DFT results

crystal  symmetry  functional  remark  heat of formation [eV atom⁻¹]
ordered Si0.25Ge0.75  P3m1  DFT-LDA  -  0.02
Hf2Zr2SnO10  R-3m  DFT-LDA  doubtful: it includes the strain energy of another functional's geometry  -3.60
PtTeSe  P3m1  r2SCAN meta-GGA  doubtful: it includes the strain energy of another functional's geometry  -0.41
ScHF2  P4/mmm  MS2  -  -2.72